Calculated properties

* Pt2Ni3Al5 [P4/mmm]: vdW-DF2 density of states within about 0.4 eV of the Fermi energy 0.394 states/eV per atom
* Nb2Ir9Rh [P4/mmm]: HSE density of states within about 0.4 eV of the Fermi energy 0.569 states/eV per atom, G_Hill 226.3 GPa, Hill-averaged Young's modulus 560.4 GPa, C11 593.6 GPa, C12 237.0 GPa, C13 235.9 GPa
* Ca2SnTe3 [P-3m1], (11-20) surface, 11.1 Å film: LAK electron affinity (EA) 3.18 eV
* Sc2Cu6Ge [C2/m]: OFR2 density of states within about 0.4 eV of the Fermi energy 0.524 states/eV per atom
* LaNiIn [P31m], substitutional palladium on the nickel site (Pd_Ni) (6-fold site), 1 in 9: r2SCAN+rVV10 density of states within about 0.4 eV of the Fermi energy 0.680 states/eV per atom
* NiAu2CuSn2 [Immm], (010)-oriented surface, 8.3 Å film: SCAN+rVV10 (remark: doubtful: it includes the strain energy of another functional's geometry) E_surf 1.09 J m-2
* ordered Ba0.5Sr0.5MgBi2 [I4mm]: GGA-PBEsol lowest ω_opt(Γ) (< 0 if imaginary) -60.80 1/cm
* BaAgGa3 [I4mm], (100)-oriented surface, 6.7 Å film: PET-OMat-S (machine-learned potential) E_surf 0.57 J m-2
* NaSc2BiO6 [R3], neutral missing oxygen atom (V_O) (4-fold site), 40-atom cell, from the pure elements: SevenNet-0 (machine-learned potential) energy of formation 1.57 eV
* V4W5 [I4/mmm]: r²SCAN cell volume per atom 14.6 Å3/atom
* Pt7Ge [Fm-3m], neutral germanium-on-platinum antisite (Ge_Pt) (next to 12 Pt), 32-atom cell: rMS-RPBEl density of states within about 0.4 eV of the Fermi energy 0.834 states/eV per atom
* ZrRu2Sn [Fm-3m], Al substituting for Sn, 1 in 8: r²SCAN cell parameter a 6.415 Å, mean dopant–neighbour distance over the 8 closest atoms 2.737 Å, relative change in volume per atom -0.880 %